Compound; Space group; Theory; Optical-to-electrical conversion efficiency under 520 nm laser irradiation [%]; Fill factor under 520 nm laser illumination [%]; Isc per watt of incident laser power at 520 nm [mA/W]; PV cell open circuit voltage under laser light (λ = 520 nm) [V]
SnZnAsP; I2_12_12_1; a photovoltaic cell's simulation (drift-diffusion, with HSE06's gap and AMSET on r²SCAN's bands); 29.2; 82; 407; 0.88